HSE06 ΔSCF predicts that a Si atom (bonded to 1 H at 1.47 Å, 2 Si at 2.34 to 2.35 Å and 1 Ge at 2.39 Å; bonded to the added H; 1.5 Å into the Si0.75Ge0.25 from the Si0.75Ge0.25/SiO2 interface at the channel's upper face) at a Si vacancy with added 4 H (charge 0; 3.0 Å into the Si0.75Ge0.25 from the Si0.75Ge0.25/SiO2 interface at the channel's upper face) in a stack of HfO₂/SiO₂ on s-Si₀.₇₅Ge₀.₂₅(001) (pseudomorphic to Si) (remark: atoms' shifts narrowly missed their lab check; one small model of the interface; the alloy is an ordered stand-in; the frozen core made Si's shifts 12% too large in test molecules) has a ΔBE(Si 2p) vs. the interior average of defect-free Si₀.₇₅Ge₀.₂₅ of -0.13 eV.
HSE06 ΔSCF gives a Si atom (bonded to 3 Si at 2.31 to 2.34 Å and 1 In at 2.52 Å; bonded to the added In; 5.2 Å into the Si from the interface) at In on Si's site with added H (charge 0; 3.2 Å into the Si from the interface) in a stack of SiO₂ layer on the (001) surface of silicon (remark: atoms' shifts narrowly missed their lab check; one small model of the interface; the frozen core made Si's shifts 12% too large in test molecules) a Si 2p core-level shift relative to the same atom in the defect-free structure of -0.41 eV.
HSE06 ΔSCF on r²SCAN geometries predicts that an oxygen–scandium defect pair (O(C)–Sc(Si)) in 4H-CSi (4H polytype, charge -1, on the C site with 4 Si at 1.88 to 1.90 Å and the Si site with 4 C at 1.88 to 1.89 Å, atom: Si with 1 O at 1.67 Å and 3 C at 1.84 to 1.89 Å, 1.7 Å from the defect) (remark: such values missed their lab check; the frozen core may make Si's shifts 10 to 20% too large) has a Si 2p XPS chemical shift vs. the equivalent site in the defect-free crystal of 0.48 eV and a Si 2p BE shift referenced to the mean over Si sites in the pristine host of 0.46 eV.
r²SCAN ΔSCF predicts that a sulfur–nickel defect pair (S(Si)–Niᵢ) in Si (charge +2, atom: Si with 3 Si at 2.35 to 2.36 Å and 1 S at 2.36 Å, 2.4 Å from the defect) (remark: such values missed their lab check; one k-point can split like atoms by about 0.3 eV; the frozen core may make Si's shifts 10 to 20% too large; less sure, as charge may have moved towards the hole) has a Si 2p binding energy shift with respect to the pristine bulk of 1.44 eV and a final-state term of the Si 2p CLS (referenced to the defect-free bulk) of -0.06 eV.